DFT results

We ran r²SCAN+rVV10 on rhombohedral CaSb$_2$Te$_4$ (R$\bar{3}$m, no. 166) and found that its NN Sb–Te separation is 3.00 angstrom and its NN Ca–Te separation is 3.15 angstrom. We ran r²SCAN+rVV10 on trigonal SnBi$_2$Tl$_2$O$_6$ (P$\bar{3}$, no. 147) and found that its NN Sn–O separation is 2.09 angstrom, its NN Bi–O separation is 2.27 angstrom and its NN Tl–O separation is 2.47 angstrom. We ran r²SCAN+rVV10 on rhombohedral Sr$_2$TlKCl$_6$ (R3, no. 146) and found that its NN Sr–Cl separation is 2.85 angstrom, its NN K–Cl separation is 3.10 angstrom and its NN Tl–Cl separation is 3.17 angstrom. When RbTlCr2O8 (P-3) is calculated with r2SCAN, the NN Cr–O separation is 1.60 angstrom, the NN Tl–O separation is 2.22 angstrom and the NN Rb–O separation is 3.11 angstrom. We ran r2SCAN on hexagonal Co$_6$HfGe$_6$ (P6/mmm, no. 191) and found that its NN Co–Ge separation is 2.40 angstrom, its closest Ge–Ge contact distance is 2.46 angstrom and its NN Hf–Ge separation is 2.61 angstrom. We ran r2SCAN on Y12GaAl7 (I4/mcm) and found that its closest Al–Al contact distance is 2.76 angstrom, its NN Y–Al separation is 2.98 angstrom and its NN Y–Ga separation is 3.04 angstrom. We ran r2SCAN on SrCa2YRh (P4/mmm) and found that its NN Y–Rh separation is 2.69 angstrom, its NN Ca–Rh separation is 2.86 angstrom and its NN Sr–Ca separation is 3.92 angstrom. When MnNi2PdPt (P21/m) is calculated with r2SCAN, the closest Ni–Ni contact distance is 2.49 angstrom, the NN Ni–Pt separation is 2.56 angstrom, the NN Mn–Ni separation is 2.58 angstrom and the NN Ni–Pd separation is 2.58 angstrom.